## C2H5 on hydroxylated α-cristobalite SiO2(101) with 4.9 Q3 silanols per nm², adsorbed as the whole molecule, 0.61 per square nanometre
ωB97M-V//r²SCAN+rVV10 results
remark: the same calculation in r2SCAN+rVV10 missed its lab check
adsorption energy, negative when adsorption is favourable: -0.36 eV